First-principles data

compound  space group  case  theory  remark  result
cubic GaAs (gallium monoarsenide)  F4̄3m, no. 216  V_Ga at the As core of the Lomer edge dislocation, Burgers vector 1/2⟨110⟩, line along ⟨110⟩, glide plane (001), core structure: 5/7 ring, one defect per 16.0 Å of line  HSE06 on r2SCAN geometries  the same calculation in r2SCAN missed its lab check in Si; includes the potential of a charged line, which depends on the cell; the crystal between the cell's cores is strongly sheared  dislocation binding energy for a Fermi level 0.28 eV above the valence band maximum, positive if attractive 1.66 eV; dislocation binding energy for a Fermi level 0.69 eV above the valence band maximum, positive if attractive 2.02 eV
α-Ga2O3  R-3c  vacancy on O's site, neutral  PBEsol (partly with r2SCAN force constants) + T-matrix  not checked against measurements; the change in the bonds probably reaches beyond the atoms calculated; a lower structure may have been missed; this charge state may not be the stable one  ν_res, lowest resonant scattering frequency of phonons, sharp or broad, from phase shifts 1.5 THz